AgCu5 in Cmmm by BEEF-vdW -> electronic density of states near the Fermi level (within about 0.2 eV) 0.292 states/eV per atom
AuCu2Zn in I4/mmm, point defect In_Au, 1-in-8 replacement by HSE (remark: doubtful) -> energy of substitution 0.55 eV
Ba2Cd2As3 in C2/m, Zn substituting for Cd (site 2 of 2), 1 in 12 by AM05 (remark: doubtful: it includes the strain energy of another functional's geometry) -> energy of substitution 0.05 eV
TiNi5Cu2(100) surface in I4/mmm, 5.4 Å slab by r2SCAN+rVV10 -> surface energy γ 2.69 J m⁻²
RuGeSi(001) surface in P4/nmm, 10.7 Å slab by vdW-DF2 (remark: doubtful) -> electronic density of states near the Fermi level (within about 0.2 eV) 0.332 states/eV per atom
Ir2As2TeSe in P21 by r²SCAN -> onset energy of strong light absorption (abs. coeff. 10/μm) 2.019 eV, 589 nm reflectivity 47.18 %, n at 589 nm 5.305, extinction coefficient κ (λ = 589 nm) 0.650, n at 193 nm 1.704, extinction coefficient κ (λ = 193 nm) 2.492
TiIr2In in I4/mmm, neutral point defect Ti_Ir, 32-atom supercell by GGA-PBEsol -> electronic density of states near the Fermi level (within about 0.4 eV) 0.425 states/eV per atom
Ag2HgGeSe3Te in Cm, Cd substituting for Ag, 1 in 8 by PBEsol+D3(BJ) (remark: doubtful: it includes the strain energy of another functional's geometry) -> energy of substitution -0.58 eV
Y5N in R-3m, C substituting for N, 1 in 4 by HSE03 -> electronic density of states near the Fermi level (within about 0.4 eV) 0.997 states/eV per atom
V2MoPd, film, in (110) orientation,, thickness ≈ 11 Å by HSE -> electronic density of states near the Fermi level (within about 0.2 eV) 0.650 states/eV per atom
Sr3Al2Ge2 in Immm by PET-OMat-S (machine-learned potential) -> formation energy from the elements -0.51 eV per atom
Mg2Rh2Si in P4/mbm, neutral Rh vacancy, 40-atom cell by r²SCAN -> electronic density of states near the Fermi level (within about 0.4 eV) 0.364 states/eV per atom
MgIn2GeO6 in R3, neutral point defect V_In (site 2 of 2), 40-atom supercell, referenced to the pure elements by DFT-LDA (remark: doubtful: it includes the strain energy of another functional's geometry) -> formation enthalpy 9.54 eV
Ba3MnSb2O6(10-10) surface in P-3m1, 15.0 Å slab by GGA-PBEsol -> E_vac − E_F 2.98 eV
Bi3InSb2Te9 in Cm, atomically thin sheet, 1-layer-thick film by r2SCAN+D3(BJ) -> cleavage energy 0.32 J m⁻²
Co2PdNi2, film, in (10-11) orientation,, with a thickness of about 9 Å, orientation given in the ordered crystal's own axes by r²SCAN -> electronic density of states near the Fermi level (within about 0.2 eV) 1.030 states/eV per atom, spin polarization near the Fermi level -69.70 %, maximum spin magnetic moment on a single atom 2.031 μ_B
TaTi2Si3 in P2/m, neutral point defect V_Ta, 36-atom supercell by r2SCAN+SOC -> electronic density of states near the Fermi level (within about 0.4 eV) 0.555 states/eV per atom
Mg5Ga4Al4 in I4/m, (110) surface, 7.7 Å film by r²SCAN -> E_vac − E_F 3.82 eV
Sn2Ge3 in Cm by r²SCAN -> electronic density of states near the Fermi level (within about 0.4 eV) 0.072 states/eV per atom
ZrNbSi2Bi2 in P4mm by GGA-PBEsol -> electronic density of states near the Fermi level (within about 0.4 eV) 0.352 states/eV per atom
Hf3Zr3TaN8 in R-3m, neutral point defect V_Hf, 30-atom supercell, referenced to the pure elements by vdW-DF-cx (remark: doubtful: it includes the strain energy of another functional's geometry) -> formation enthalpy 4.71 eV
Cs2VF4(001) surface in I4/mmm, 14.6 Å slab by vdW-DF-C09 (remark: not the ground state) -> maximum spin magnetic moment on a single atom 2.691 μ_B
hexagonal Ga2S3, point defect Se_Ga (site 1 of 2), 1-in-12 replacement by PBEsol0 -> calculated width of the largest electronic gap close to E_F 1.388 eV, calculated gap between the highest occupied and lowest unoccupied levels 1.324 eV, total magnetization of the cell 1 μ_B, maximum spin magnetic moment on a single atom 0.253 μ_B [measured: undoped Ga2S3 (α): band gap 3.42 eV (77 K, transmission and reflectivity)]
Mg2Pd3Sn in C2/m by r2SCAN+rVV10+SOC -> electronic density of states near the Fermi level (within about 0.4 eV) 0.345 states/eV per atom